Ba2PSbO6 in Fm-3m | LDA | volume 12.7 Å³ per atom
Zn6SSe5 in P3m1 | r2SCAN+D3(BJ) | hole mass (harmonic mean over directions) 0.367 m_e